First-principles data

At the r²SCAN level, the (111) facet of Y3Au4Al7 in C2/m, No. 12 shows a surface energy of 1.39 J/m². At the r2SCAN+U+rVV10 level, the (010) facet of LiNi3O4 in C2/m, No. 12 shows a surface energy of 1.18 J/m². According to r2SCAN+rVV10, the (110) facet of Hf3Zn3N in Fd-3m, No. 227 has a surface energy of 2.34 J/m². At the r2SCAN+rVV10 level, the (10-12) facet of Fe3Al2Ge in P6_3/mmc, No. 194 shows a surface energy of 1.86 J/m². According to r²SCAN, the (101) facet of ScIr2In in P4/mmm, No. 123 has a surface energy of 1.87 J/m². At the r2SCAN+rVV10 level, the (012) facet of RbCuTe2 in P2_1/c, No. 14 shows a surface energy of 0.31 J/m². According to r²SCAN, the (11-1) surface of V5C2 in C2/c has a surface energy of 2.96 J/m². At the r²SCAN level, the (101) facet of Hf5TiN5 in C2/m, No. 12 shows a surface energy of 1.68 J/m². At the r2SCAN+rVV10 level, the (110) facet of tetragonal CeC2 shows a surface energy of 0.93 J/m². At the r²SCAN level, the (011) facet of Ni2Pd in Immm, No. 71 shows a surface energy of 2.02 J/m². According to r²SCAN, the (10-11) facet of AgTaO3 in R-3c, No. 167 (remark: may be polar) has a surface energy of 1.38 J/m². According to r2SCAN+rVV10, the (111) facet of LaCuSb2 in P4/nmm, No. 129 has a surface energy of 0.99 J/m². At the r2SCAN+rVV10 level, the (110) facet of NiBi3 in Im-3, No. 204 (no spin) shows a surface energy of 0.71 J/m². At the r²SCAN level, the (01-11) facet of Mg3SeS2 in P-3m1, No. 164 shows a surface energy of 0.61 J/m². According to r2SCAN+rVV10, the (01-11) facet of α-quartz BeF2 has a surface energy of 0.94 J/m². At the r²SCAN level, the (310) facet of zircon-type CaCrO4 (no spin) shows a surface energy of 0.47 J/m². At the r²SCAN level, the (210) facet of Ta4VSi3 in I4/mcm, No. 140 shows a surface energy of 2.72 J/m². At the r²SCAN level, the (10-17) facet of KHoO2 in R-3m, No. 166 shows a surface energy of 0.78 J/m². At the r²SCAN level, the (031) surface of Ca2TmCu6Ge6 in Fmmm shows a surface energy of 1.11 J/m². At the r²SCAN level, the (021) facet of Ca3Au3In in Cmcm, No. 63 shows a surface energy of 0.74 J/m². At the GGA-PBEsol level, the (023) facet of Ti4BeN2 in Cmcm, No. 63 shows a surface energy of 2.47 J/m². At the r2SCAN+rVV10 level, the (111) facet of In5Bi3 in I4/mcm, No. 140 shows a surface energy of 0.50 J/m². According to r²SCAN, the (301) facet of La2MgRu2 in P4/mbm, No. 127 has a surface energy of 0.59 J/m². At the r²SCAN level, the (213) facet of RhPt3 in I4/mmm, No. 139 shows a surface energy of 2.02 J/m². According to r²SCAN, the (112) facet of stannite-type Cu2ZnGeSe4 has a surface energy of 0.47 J/m². At the r²SCAN level, the (10-3) surface of Ti3VMo in P21/m shows a surface energy of 2.16 J/m². According to r2SCAN+rVV10, the (0001) facet of Ta5Ge3B in P6_3/mcm, No. 193 has a surface energy of 2.49 J/m². According to r2SCAN+rVV10, the (111) surface of Sr3Ga2O6 in P1 has a surface energy of 1.14 J/m². According to r²SCAN, the (11-1) facet of AuV47N24 in Cm, No. 8 has a surface energy of 2.47 J/m². According to vdW-DF3-opt2, the (021) facet of TaTe5 in Cmcm, No. 63 has a surface energy of 0.24 J/m². According to r2SCAN+rVV10, the (211) facet of La3MgN in Pm-3m, No. 221 has a surface energy of 1.04 J/m². At the r²SCAN level, the (111) surface of La2Sn2O7 in Fd-3m shows a surface energy of 1.35 J/m².